{"formula": "NpAsS", "sg": "P4/nmm", "xc": "DFT-LDA", "N(E) within ~0.4 eV of E_F [states/eV per atom]": 1.798, "DOS spin polarization near E_F [%]": 83.78, "largest on-site spin moment [Bohr magnetons]": 3.187}